| Formula | Space group | Case | Method | Remark | Result |
|---|---|---|---|---|---|
| C2Nb3(0001) slab | R-3c, No. 167 | 10.0 Å thick layer | HSE06 | - | density of states within about 0.2 eV of the Fermi level 0.472 states/eV per atom |
| Cu8P(100) slab | I4/mmm, No. 139 | 7.6 Å thick layer | SCAN+rVV10 | doubtful: it includes the strain energy of another functional's geometry | surface energy 1.74 J/m2 |
| AsIPb2 | R3m, No. 160 | neutral Pb vacancy defect (v_Pb) (6-fold site), 28-atom supercell | HSE06 | - | density of states within about 0.4 eV of the Fermi level 0.231 states/eV per atom |
| Al6Sr5 | P-6m2, No. 187 | - | HSE06 | - | density of states within about 0.4 eV of the Fermi level 0.514 states/eV per atom |
| HfFe4Ge2 | P42/mnm | (100) surface, 3.5 Å film | r2SCAN+rVV10 | - | density of states within about 0.2 eV of the Fermi level 0.778 states/eV per atom; spin polarisation near the Fermi level -12.44 %; largest spin moment on one atom 2.994 μB |
| GaHfTiZn | I-4m2, No. 119 | neutral Hf vacancy defect (v_Hf), 32-atom supercell | r²SCAN | - | mean outward shift of the defect site's first shell of neighbours -0.085 Å; largest shift of a host atom 0.095 Å |
| TaW4(100) slab | I4/m, No. 87 | 10.7 Å thick layer | r²SCAN | - | mean distance to the nearest neighbour 2.679 Å; distance between the film's outermost nuclei 9.504 Å; shortest distance between two atoms 2.583 Å |
| Ta3W2Mo3 | Immm | (010) surface, 11.2 Å film | EAM (force field) | - | surface energy 2.24 J/m2 |
| Co2GaIr | F-43m, No. 216 | - | optPBE-vdW | - | density of states within about 0.4 eV of the Fermi level 1.044 states/eV per atom; spin polarisation near the Fermi level -58.22 %; largest spin moment on one atom 1.612 μB |
| CoFe3Ni3Pt | Fmmm, No. 69 | neutral Fe antisite on the Ni site (Fe_Ni) (site 3 of 3), 32-atom supercell | BEEF-vdW | - | density of states within about 0.4 eV of the Fermi level 0.878 states/eV per atom; spin polarisation near the Fermi level -48.50 %; net spin moment of the cell 49.36 μB; largest spin moment on one atom 2.737 μB |
| AuPd2Te6 | P-31m, No. 162 | neutral Pd antisite on the Te site (Pd_Te), 27-atom supercell | HSE12s | doubtful: the cells may differ in a second way, such as a distortion that only some of them made, so their differences needn't come from the stated change | density of states within about 0.4 eV of the Fermi level 0.385 states/eV per atom |
| AlAsGa5Sb5 | P3m1, No. 156 | neutral Ga vacancy defect (v_Ga) (site 2 of 5), 36-atom supercell | CAM-B3LYP | - | net spin moment of the cell 1 μB; largest spin moment on one atom 0.149 μB |
| CrMnRuSb | F-43m | neutral Mn-on-Sb antisite, 32-atom cell | PBEsol+DMFT | - | largest lasting moment of a d shell in the paramagnet 3.918 μB; largest instantaneous moment of a d shell 4.025 μB |
| SSeSi | C2/m, No. 12 | Ga incorporated on the Si sublattice (Ga_Si), site fraction 1/12 | r2SCAN+D3(BJ) | doubtful: the moment doesn't fit the electron count, so bands are partly filled on this k-mesh | net spin moment of the cell 0.673 μB; largest spin moment on one atom 0.089 μB |
| bismuth selenobromide (BiSeBr) | P3m1, No. 156 | two-dimensional structure, 1-layer-thick film | rVV10 | - | cleavage energy 0.32 J/m2 |
| sodium hexafluoroiridate(IV) (Na2IrF6) | P-31m, No. 162 | neutral F vacancy defect (v_F), 27-atom supercell | r²SCAN | - | net spin moment of the cell 2 μB; largest spin moment on one atom 0.552 μB |
| HgSeTe4Zn4(010) slab | Cm, No. 8 | 6.4 Å thick layer | HISS | - | calculated smallest direct gap 2.680 eV |
| C2TaZr | P3m1, No. 156 | neutral Zr antisite on the Ta site (Zr_Ta) (site 1 of 3), supercell size: 36 atoms, reference: pure elements | GGA-PBEsol | - | defect formation energy -0.53 eV |
| Y4SiPTe2 | P2/m | neutral C interstitial, 32-atom cell | r2SCAN+SOC | - | density of states within about 0.4 eV of the Fermi level 0.286 states/eV per atom |
| wurtzite magnesium selenide | P63mc, No. 186 | Ge incorporated on the Se sublattice (Ge_Se), site fraction 1/24 | AM05 | - | net spin moment of the cell 1.997 μB; largest spin moment on one atom 0.564 μB |
| As2CuU | P4/nmm, No. 129 | - | HSE06 | - | calculated band gap 0.00 eV |
| Ni2PtRh | I-4m2, No. 119 | - | PBEsol+SOC | - | net moment 0.37 μB/atom |
| Mo3Se4Te4W | Pmm2, No. 25 | neutral Se antisite on the Te site (Se_Te) (next to 1 Mo and 2 W), 24-atom supercell | r2SCAN+rVV10 | - | mean outward shift of the defect site's first shell of neighbours -0.044 Å; largest shift of a host atom 0.056 Å |
| Co3IrRu3 | P3m1, No. 156 | - | PET-OMat-S (machine-learned potential) | - | bulk modulus 242 GPa |
| CoIr2Mo(100) slab | I4/mmm, No. 139 | 7.6 Å thick layer | vdW-DF-cx | doubtful | work function 4.72 eV |
| AlAs2In3Sb2 | Cm, No. 8 | Ge incorporated on the Sb sublattice (Ge_Sb) (site 1 of 4), site fraction 1/8 | PET-MAD-S 1.6 (machine-learned potential) | - | substitution energy 0.76 eV |
| Hf3Au2CuAl3 | P31m | neutral Au-on-Al antisite, 27-atom cell | r²SCAN | - | mean outward shift of the defect site's first shell of neighbours 0.011 Å; largest shift of a host atom 0.122 Å |
| cadmium selenide (CdSe) | R3m, No. 160 | neutral Se vacancy defect (v_Se) (site 1 of 3), Se-rich case, periodic cell with 24 atoms | LDA | doubtful: it includes the strain energy of another functional's geometry | defect formation energy 3.27 eV |
| Zr6FeAs2 | P-62m | - | vdW-DF-cx | - | volume 18.9 Å³/atom |
| Zn5SeTe4 | I-4m2 | (100) surface, 6.4 Å film | HSE06 | - | calculated band gap 2.39 eV |
| Fe4Sn6Y | - | (001)-oriented film, slab thickness of about 9 Å, surface indexed in the ordered cell | GGA-PBEsol | - | work function 4.55 eV |
| GeTaY(100) slab | P4/nmm, No. 129 | 8.0 Å thick layer | r2SCAN+SOC | - | density of states within about 0.2 eV of the Fermi level 0.702 states/eV per atom |